Calculated properties

Q: What does PBEsol give for LuHOSe (space group P21/m, No. 11) (remark: without LO-TO splitting)?
A: The highest zone-center phonon frequency is 3441 cm-1.